DFT results

Q: What does r2SCAN give for Ga3InSb3As (space group R3m) (uniaxially strained by -3% along [11-20], zero transverse strain)?
A: The average nearest-neighbor distance is 2.574 Å, the shortest bond length from Ga to its first coordination sphere is 2.443 Å and the first-shell Ga bond distance (max.) is 2.640 Å.

Task: estimate the HSE06 result for Cd6S5Te (space group R3).
Answer: unit cell dimension a 7.354 Å, lattice parameter c 20.75 Å, mass density 4.933 g/cc, average nearest-neighbor distance 2.573 Å, shortest bond length from Cd to its first coordination sphere 2.536 Å and first-shell Cd bond distance (max.) 2.788 Å

Q: What does PBEsol give for W2Hf3C5 (space group R-3m)?
A: The electronic density of states near the Fermi level (within about 0.2 eV) is 0.323 states/eV per atom.

Task: estimate the HSE12 result for TeS2 (space group P41212).
Answer: calculated direct gap Eg,dir 2.183 eV and median energy of optical transitions 3.999 eV